Q: What does PBE0-D3(BJ) give for the gas-phase reaction Zr(CH2tBu)Cl3 → ZrCl3 + CH2tBu?
A: The Zr-C distance to the leaving ligand in the reactant is 2.176 Å, the total Wiberg-Mayer bond order to the leaving ligand is 0.92, the relaxed force constant of the bond that breaks is 189 N/m, the Bader charge on the leaving ligand in the reactant is -0.43 e and the electronic dissociation energy to unrelaxed fragments is 334 kJ/mol.

Q: What does PBE0-D3(BJ) give for the gas-phase reaction Zr(vinyl)Cl3 → ZrCl3 + vinyl?
A: The Zr-C distance to the leaving ligand in the reactant is 2.143 Å, the total Wiberg-Mayer bond order to the leaving ligand is 0.87, the relaxed force constant of the bond that breaks is 245 N/m, the Bader charge on the leaving ligand in the reactant is -0.45 e and the electronic dissociation energy to unrelaxed fragments is 372 kJ/mol.

Q: What does PBE0-D3(BJ) give for the gas-phase reaction Zr(nBu)Cl3 → ZrCl3 + nBu?
A: The Zr-C distance to the leaving ligand in the reactant is 2.159 Å, the total Wiberg-Mayer bond order to the leaving ligand is 0.90, the relaxed force constant of the bond that breaks is 217 N/m, the Bader charge on the leaving ligand in the reactant is -0.40 e and the electronic dissociation energy to unrelaxed fragments is 332 kJ/mol.

Task: estimate the PBE0-D3(BJ) result for the gas-phase reaction ZrPh(NMe2)3 → Zr(NMe2)3 + Ph.
Answer: Zr-C distance to the leaving ligand in the reactant 2.270 Å, total Wiberg-Mayer bond order to the leaving ligand 0.73, relaxed force constant of the bond that breaks 170 N/m, Bader charge on the leaving ligand in the reactant -0.63 e and electronic dissociation energy to unrelaxed fragments 381 kJ/mol

Q: What does PBE0-D3(BJ) give for the gas-phase reaction Zr(OMe)4(CO) → Zr(OMe)4 + CO?
A: The Zr-C distance to the leaving ligand in the reactant is 2.966 Å, the total Wiberg-Mayer bond order to the leaving ligand is 0.12, the relaxed force constant of the bond that breaks is 4 N/m, the Bader charge on the leaving ligand in the reactant is 0.00 e and the electronic dissociation energy to unrelaxed fragments is 18 kJ/mol.

Task: estimate the PBE0-D3(BJ) result for the gas-phase reaction Zr(iPr)(OMe)3 → Zr(OMe)3 + iPr.
Answer: Zr-C distance to the leaving ligand in the reactant 2.244 Å, total Wiberg-Mayer bond order to the leaving ligand 0.80, relaxed force constant of the bond that breaks 170 N/m, Bader charge on the leaving ligand in the reactant -0.53 e and electronic dissociation energy to unrelaxed fragments 301 kJ/mol

Q: What does PBE0-D3(BJ) give for the gas-phase reaction Zr(CH2tBu)(NMe2)3 → Zr(NMe2)3 + CH2tBu?
A: The Zr-C distance to the leaving ligand in the reactant is 2.276 Å, the total Wiberg-Mayer bond order to the leaving ligand is 0.76, the relaxed force constant of the bond that breaks is 153 N/m, the Bader charge on the leaving ligand in the reactant is -0.59 e and the electronic dissociation energy to unrelaxed fragments is 343 kJ/mol.